| formula | symmetry | theory | volume [Å³/atom] |
|---|---|---|---|
| ordered HgPb$_{2}$Se$_{0.5}$Te$_{2.5}$ | P3m1 | r²SCAN | 41.5 |